DFT results

* SnMnAg$_{2}$S$_{4}$ [I$\bar{4}$2m]: r2SCAN vibrational free energy at 50 K 31 meV/atom, vibrational free energy at 100 K 25 meV/atom, vibrational free energy at 200 K 2 meV/atom, vibrational free energy at 298 K -32 meV/atom, vibrational free energy at 600 K -177 meV/atom, vibrational free energy at 1000 K -429 meV/atom